DFT results

formula	system	functional	remark	result
amorphous HfO2 surface bearing 6.7 OH groups per nm²	HfI4 adsorbed on a full inhibitor layer of butylphosphonic acid (bound by BuPO3H2 + OH* → PC4H10O3* + H2O; 3.3 per nm²), 1.19 nm² cell, gas at 10 Pa	transition-state theory on r2SCAN+rVV10	not checked against measurements; one patch of a glass that a learned potential made; with estimated vibrations	log₁₀ of the equilibrium fractional surface coverage of the undissociated molecule at 250 °C, reactions excluded -9.1
m-zirconia	N interstitial, charge -2, spin 1/2, about C1 symmetry, nucleus: O with 4 Zr at 2.11 to 2.27 Å, 2.67 Å from the atom with the most spin	r2SCAN on HSE06 geometries	this charge is never the stable one; in a test radical the isotropic part was over 25% off the all-electron value	a_iso(¹⁷O) -10.9 MHz; electron–nuclear dipolar coupling constant T for ¹⁷O (A∥ = A_iso + 2T) -2.54 MHz
reaction CH3CH2C(O)CHCHCCH* + O* → CH3CHC(O)CHCHCCH* + OH* on the Mo(110) surface	-	harmonic transition-state theory on RPBE//rev-vdW-DF2	the barrier may be too low, as DFT didn't follow the whole path	common logarithm of the rate constant of the forward reaction in s⁻¹ per site, at 200 °C and unit coverages -4.4; common logarithm of the rate constant of the forward reaction in s⁻¹ per site, at 300 °C and unit coverages -1.4; common logarithm of the rate constant of the forward reaction in s⁻¹ per site, at 400 °C and unit coverages 0.7; log₁₀(k_−1/s⁻¹), reverse step, per site with θ = 1 for each reacting adsorbate, T = 300 °C 7.3
reduced-density amorphous InGaZnO4 (ρ = 4.75 g cm⁻³)	In atom (neighbours O at 2.07, 2.08, 2.10, 2.17 and 2.24 Å; nearest metal Ga at 2.92 Å; 2.35 Å from the defect) at an O vacancy (charge +1; the missing O was bonded to 3 In; nearest metals In at 2.0 Å, In at 2.2 Å, In at 2.3 Å, Ga at 3.3 Å and Ga at 3.7 Å)	LAK on r2SCAN geometries	a learned potential made the glass; this form is never the stable one in HSE06	atomic s spin population ρ_s in the PAW sphere 0.007 electrons; p-electron spin moment of the atom within its PAW sphere 0.001 electrons; local d spin magnetization in the PAW sphere 0.003 electrons